Simulation summary

- a-InZnO (In:Zn = 1:1), Zn atom (bonded to 5 O; 2.58 Å from the defect) at interstitial H (charge -1; as a hydroxyl; nearest metals Zn at 2.5 Å, Zn at 2.5 Å, Zn at 2.6 Å, In at 2.6 Å and In at 2.6 Å): DFT (r2SCAN) (remark: such values missed their lab check; a learned potential made the glass; metals trap two of the electrons, and in HSE06 such forms are almost never as stable as charge +1) zinc-67 quadrupolar coupling C_Q -10.1 MHz, ηQ 0.82